V2N in P-31m, tin impurity atoms dissolved, rich limits set by the pure elements or spontaneous vacancies, ignoring other compounds; r²SCAN (remark: this method missed its lab check; this route is in doubt); equilibrium activation energy for diffusion by the V vacancy mechanism, relative to its most stable site (V-rich limit): 4.94 eV; activation energy for V-vacancy-mediated diffusion at equilibrium under N-rich conditions, referenced to the most stable site: 3.30 eV